Computed values

Formula; Space group; System; Theory; Remark; Result
rhombohedral LaAlO3; R-3c; substitutional arsenic on the aluminum site; HSE06; a further charge may be stable; "upper limit of the stable charge-state range 2 e; lowest stable net charge 0.00 e"
gaseous SeH(OtBu); -; name: (tert-butoxo)hydridoselenium; CCSD(T)//ωB97X-D3(BJ); not checked against measurements; "ionization energy without geometry relaxation 8.87 eV; adiabatic electron affinity (EA_a) 0.58 eV; vertical detachment energy of the anion 2.17 eV"
CoCp2 adsorbed on bare Co(0001); -; undissociated, 1.19 molecules/nm²; rev-vdW-DF2; "partly dissociated, with a bond stretched by over 18%; at best metastable, as a reacted form is lower in r2SCAN+rVV10"; shortest adsorbate Co–surface Co bond length 2.25 Å
a 2-atom Ru cluster on monolayer WS2; -; unreacted with the surface; HSE06+D3(BJ)//r²SCAN+rVV10; "the same calculation in r2SCAN+rVV10 missed its lab check; rests on an intact structure that is metastable against reacting with the surface; the program warned about an electronic state"; energy of the heaped or upright form less the flat-lying form 0.94 eV